Simulation summary

Mo3B2 (100)/MgSiAs2 (101) interface
functional: r2SCAN+rVV10 with HSE06 band edges
remark: this method failed a lab check: a barrier's change between two metals on one substrate
electron barrier height: 0.85 eV
hole barrier height: 0.91 eV

a-P2Si2O9/Si heterojunction
functional: r2SCAN with hybrid band edges
remark: a learned potential made the glass; this method failed its lab check
conduction band offset of the insulator with respect to the semiconductor: 2.805 eV
valence band offset of the semiconductor with respect to the insulator: 5.279 eV

WN on InAs(110)
functional: r2SCAN with HSE06 band edges
remark: this method failed its lab check
electron barrier height: -0.62 eV
hole barrier height: 0.87 eV

YAg (100)/AlGaAs2 (001) [zincblende (100)] interface
functional: r2SCAN+rVV10 with HSE06 band edges
remark: this method failed a lab check: a barrier's change between two metals on one substrate
electron barrier height: 0.71 eV
hole barrier height: 1.04 eV

Ta2C deposited on InP (110)
functional: r2SCAN with HSE06 band edges
remark: this method failed its lab check
electron barrier height: 0.18 eV
hole barrier height: 1.16 eV

YIr2 (110)/ZnSnSb2 (110) interface
functional: r2SCAN+rVV10 with HSE06 band edges
remark: this method failed a lab check: a barrier's change between two metals on one substrate
electron barrier height: 0.18 eV
hole barrier height: 0.18 eV

NiB (010)/rhombohedral LaAlO3 (11-20) interface
functional: r2SCAN+rVV10 with HSE06 band edges
remark: this method failed a lab check: a barrier's change between two metals on one substrate
electron barrier height: 1.83 eV
hole barrier height: 3.42 eV

WP2 (010)/AgScO2 (01-12) interface
functional: r2SCAN+rVV10 with HSE06 band edges
remark: this method failed a lab check: a barrier's change between two metals on one substrate
electron barrier height: 1.11 eV
hole barrier height: 2.41 eV